Computed values

1. unsupported (111) thin film of fluorite-structured CeO2 (Fm-3m) with 5 cation layers, with 5 H2O taken up on each face per 51 Å² cell: r2SCAN on r2SCAN+rVV10 geometries (remark: not checked against measurements) energy relative to the bulk cubic (fluorite, Fm-3m) phase and free H2O at 0 K -98.4 meV per cation